DFT results

- yttrium niobate in P-4m2, tetragonal: DFT (r2SCAN) (remark: doubtful) electron effective mass m* 0.69 m0
- paraelectric antimony sulfoiodide, -1.2% uniaxial strain along [010]: DFT (LDA) electron effective mass m* 0.29 m0
- cubic double perovskite Ba2BiO6Ta, -1.5% uniaxial strain along [001]: DFT (PBEsol) electron effective mass m* 0.67 m0
- BiBr6Cs2Li in Fm-3m, cubic, +0.5% uniaxial strain along [111]: DFT (PBEsol) (remark: doubtful) electron effective mass m* 0.48 m0
- sulvanite-type copper tantalum selenide: optB88-vdW electron effective mass m* 1.11 m0
- Ge3Hf3N8 in Pm, monoclinic: DFT (PBEsol) electron effective mass m* 0.30 m0
- InGaN2 in Cm, -1.5% uniaxial strain along [100]: DFT (PBE) electron effective mass m* 0.05 m0
- YSc2In2N5 in R-3m: DFT (PBEsol) electron effective mass m* 0.58 m0
- Mg5O6Zn in C2/m, monoclinic, -3.6% uniaxial strain along [100]: GLLB-SC electron effective mass m* 0.42 m0
- Mo2Se7TeW2 in P3m1, trigonal: GFN1-xTB (tight binding) electron effective mass m* 0.93 m0
- Ge2SiN4 in Cc, -1.5% biaxial strain in the (100) plane: DFT (PBEsol) electron effective mass m* 0.32 m0
- O2Sc2Te in I4/mmm, tetragonal: rSCAN electron effective mass m* 1.46 m0
- Ga4In4S3Se5 in P3m1, trigonal, +2.25% shear strain between [1-100] and [0001]: PBE+D3(BJ) electron effective mass m* 0.12 m0
- hexagonal lanthanum oxide, -1% uniaxial strain along [0001]: PBE+D3(BJ) (remark: doubtful) electron effective mass m* 1.49 m0
- KNbO3 in Pm-3m: DFT (r2SCAN) (remark: doubtful) electron effective mass m* 0.42 m0
- cubic Cs3Sb in Fm-3m, -1.2% uniaxial strain along [110]: RPBE electron effective mass m* 0.21 m0